Simulation summary

* B_Si–H complex near the Si(001)/Si4O5N2 interface, 1.1 angstroms inside the silicon from interface 1: r2SCAN (remark: one site in one model; not checked against measurements) binding energy (positive if bound) relative to a free H atom (charge 0 before and after) 3.48 eV, binding energy (positive if bound) relative to a free H atom (Fermi level at the VBM of Si) 2.96 eV, binding energy (positive if bound) relative to a free H atom (Fermi level at mid-gap of Si) 3.33 eV, binding energy (positive if bound) relative to a free H atom (Fermi level at the CBM of Si) 2.95 eV
* Si on As's site with added H near the interface of Al2O3 on As-terminated In0.5Ga0.5As(001), 3.8 Å beneath the top (001) surface of In0.5Ga0.5As, As-terminated, in contact with Al2O3, interface 1: HISS (remark: one site in one model; the passivant doesn't stay bonded at the defect; its depth differs with its charge; not checked against measurements) binding energy (positive if bound) relative to a free H atom (charge -1 before and after) 1.06 eV
* C on Si's site with added H near the interface of nitrided SiO2 on the polar faces of 4H-SiC, 0.7 Å into the 4H-SiC from interface 1, the Si face, (0001), of 4H-SiC against nitrided SiO2: HISS (remark: one site in one model; the passivant doesn't stay bonded at the defect; its depth differs with its charge; not checked against measurements) binding energy (positive if bound) relative to a free H atom (charge +2 before and after) 3.84 eV
* V_O with added H near the a-La2O3/a-SiO2 interface, at a depth of 1.8 Å in amorphous La2O3 from interface 1: HISS (remark: one site in one model; the defect moves or rebonds away from this site; a lower structure may be missing; the passivant doesn't stay bonded at the defect; a nearby site is lower; a lower state of another sort isn't counted; includes a wider rearrangement of the stack; an unsure charge correction; not checked against measurements) binding energy (positive if bound) relative to a free H atom (charge +2 before and after) 0.96 eV
* N on Si's site with added H near the interface of pseudomorphic Si0.75Ge0.25 on Si(001), 7.2 Å into the Si from interface 1: HISS (remark: one site in one model; not checked against measurements) binding energy (positive if bound) relative to a free H atom (charge 0 before and after) 2.99 eV, binding energy (positive if bound) relative to a free H atom (Fermi level at the VBM of Si0.75Ge0.25) 2.77 eV, binding energy (positive if bound) relative to a free H atom (Fermi level at mid-gap of Si0.75Ge0.25) 2.99 eV, binding energy (positive if bound) relative to a free H atom (Fermi level at the CBM of Si0.75Ge0.25) 2.74 eV
* an O vacancy with added H near the interface of SiO2 on Si(001), 0.5 Å into the amorphous SiO2 from interface 1: HISS (remark: one site in one model; not checked against measurements) binding energy (positive if bound) relative to a free H atom (charge +1 before and after) 4.49 eV, binding energy (positive if bound) relative to a free H atom (charge 0 before and after) 1.16 eV, binding energy (positive if bound) relative to a free H atom (Fermi level at the VBM of Si) 2.29 eV, binding energy (positive if bound) relative to a free H atom (Fermi level at mid-gap of Si) 1.59 eV, binding energy (positive if bound) relative to a free H atom (Fermi level at the CBM of Si) 1.20 eV
* B on Si's site with added H near the interface of SiO2 on Si0.75Ge0.25(001) strained to Si, 3.5 Å deep in Si0.75Ge0.25, measured from interface 1: HISS (remark: one site in one model; not checked against measurements) binding energy (positive if bound) relative to a free H atom (charge -1 before and after) 0.98 eV, binding energy (positive if bound) relative to a free H atom (Fermi level at the VBM of Si0.75Ge0.25) 2.41 eV, binding energy (positive if bound) relative to a free H atom (Fermi level at mid-gap of Si0.75Ge0.25) 1.82 eV, binding energy (positive if bound) relative to a free H atom (Fermi level at the CBM of Si0.75Ge0.25) 1.23 eV
* Ga-site vacancy with H added, near the interface of Si3N4 on the polar faces of Al0.25Ga0.75N, 3.2 Å deep in Al0.25Ga0.75N, measured from interface 1, its cation face (0001) adjoining Si3N4: r2SCAN (remark: one site in one model; the defect moves or rebonds away from this site; includes a wider rearrangement of the stack; not checked against measurements) binding energy (positive if bound) relative to a free H atom (charge +3 before and after) 4.06 eV, binding energy (positive if bound) relative to a free H atom (charge +2 before and after) 4.50 eV, binding energy (positive if bound) relative to a free H atom (Fermi level at the VBM of Al0.25Ga0.75N) 4.24 eV